First-principles data

r2SCAN+rVV10 predicts that a slab model of the orthorhombic Pca21 ZrO2 (111) surface (free-standing, 5 cation layers) (polar axis c, at -3% biaxial strain, with 1 × (OH⁻ added on the positive face and H⁺ added on the negative face) per 43 Å² cell) (remark: not checked against measurements) has an avg. O bond length (O CN = 2, negative polar face) of 1.99 Å, a mean net atomic charge from Bader analysis for oxygen bonded to 2 cations on the face at the negative end of the polarisation of -1.27 e, an avg. O bond length (O CN = 3, negative polar face) of 2.13 Å, a mean net atomic charge from Bader analysis for oxygen bonded to 3 cations on the face at the negative end of the polarisation of -1.33 e, an avg. O bond length (O CN = 4, negative polar face) of 2.17 Å and a mean net atomic charge from Bader analysis for oxygen bonded to 4 cations on the face at the negative end of the polarisation of -1.34 e. r2SCAN+rVV10 predicts that a free-standing (101) film of 5 cation layers cut from tetragonal (P42/nmc) Hf0.5Zr0.5O2 (indexed on a 3.6 × 3.6 × 5.2 Å cell, Hf and Zr in alternate planes, 1×2 cell, bare) (remark: not checked against measurements) has a mean d(M–O_2c) on the lower-E_vac face of 2.03 Å, a mean Bader charge on O atoms coordinated by 2 cations on the lower-vacuum-level face of -1.27 e, a mean d(M–O_3c) on the lower-E_vac face of 2.19 Å, a mean Bader charge on O atoms coordinated by 3 cations on the lower-vacuum-level face of -1.34 e, a mean d(M–O_4c) on the lower-E_vac face of 2.20 Å and a mean Bader charge on O atoms coordinated by 4 cations on the lower-vacuum-level face of -1.34 e. r2SCAN+rVV10 gives a slab model of the orthorhombic Pca21 HfO2 (011) surface (free-standing, 8 cation layers) (polar axis c, at -3% biaxial strain, with 1 × (OH⁻ added on the positive face and H⁺ added on the negative face) per 35 Å² cell) (remark: not checked against measurements; it may have no barrier to the lower form; only metastable) an average bond length of 2-fold coordinated O at the positive polar surface of 1.96 Å, a mean net Bader charge of O coordinated to 2 metal atoms at the positive polar face of -1.25 e, an average bond length of 3-fold coordinated O at the positive polar surface of 2.07 Å, a mean net Bader charge of O coordinated to 3 metal atoms at the positive polar face of -1.28 e, a mean bond distance of OH with 1 neighboring cation at the surface with positive polarization charge of 1.95 Å and a mean q_Bader of OH bound to 1 cation (P+ surface) of -0.64 e.